Simulation summary

crystal & functional & valence offset (film less substrate) [eV] & conduction offset (film less substrate) [eV] \\
\hline
rhombohedral CuGaO2(01-12) covered by tetragonal AlGaAs2(100) [zincblende (110)] & r²SCAN+rVV10 with HSE06 band edges & 0.812 & 0.122 \\